Compound	Space group	System	Method	Remark	Result
inverse spinel Zn2SnO4	P4122	Zn-site Ni, on the 4a site with 6 O neighbours at a mean 2.13 Å	r2SCAN with HSE06 band edges	such peaks were too low in GaN; this method missed its lab check on levels	emission peak energy for radiative electron capture in charge state +1 0.85 eV
InAl3P4	P-43m	Pt on Al's site, an ordered alloy	r2SCAN with HSE06 band edges	such peaks were too low in GaN	photoluminescence peak energy for radiative recombination of a valence-band hole with the defect in charge state -1 1.18 eV
cubic Al4Sb3As	P-43m	Al-site Pb, an ordered alloy	r2SCAN+rVV10 with HSE06 band edges	such peaks were too low in GaN; this method missed its lab check on levels	photoluminescence peak energy for radiative recombination of a valence-band hole with the defect in charge state 0 0.86 eV
cubic Ga3AlP4	P-43m	Ga-site Fe, an ordered alloy	r2SCAN with HSE06 band edges	such peaks were too low in GaN; this method missed its lab check on levels	emission peak energy for radiative electron capture in charge state 0 1.09 eV
LiNbO3-type LiTaO3	-	Li-site Ni	r2SCAN with HSE06 band edges	a charge may not be stable; such peaks were too low in GaN; this method missed its lab check on levels	emission peak energy for radiative electron capture in charge state +2 2.52 eV
cubic MgZn3Se4	P-43m	Mg-site Fe, an ordered alloy	r2SCAN with HSE06 band edges	such peaks were too low in GaN; this method missed its lab check on levels	emission peak energy for radiative electron capture in charge state +1 1.42 eV
tetragonal Al2SbAs	P-4m2	Al-site Fe, an ordered alloy	r2SCAN+rVV10 with HSE06 band edges	such peaks were too low in GaN; this method missed its lab check on levels	photoluminescence peak energy for radiative recombination of a valence-band hole with the defect in charge state -1 0.80 eV
cubic Mg3CdTe4	P-43m	Te-site N, an ordered alloy	r2SCAN+rVV10 with HSE06 band edges + a polaron self-interaction correction	such peaks were too low in GaN; this method missed its lab check on levels	emission peak energy for radiative electron capture in charge state 0 1.93 eV
rhombohedral YOF	R-3m	interstitial Pd	r2SCAN with HSE06 band edges	a lower state may be missing; such peaks were too low in GaN	emission peak energy for radiative electron capture in charge state +1 2.26 eV
HfZrO4	Cmmm	Zr-site Ag	r2SCAN with HSE06 band edges	such peaks were too low in GaN	photoluminescence peak energy for radiative recombination of a valence-band hole with the defect in charge state -3 1.90 eV
cubic Ga7AlAs8	F-43m	interstitial C, an ordered alloy	r2SCAN with HSE06 band edges	a lower state may be missing; such peaks were too low in GaN	photoluminescence peak energy for radiative recombination of a valence-band hole with the defect in charge state -1 0.64 eV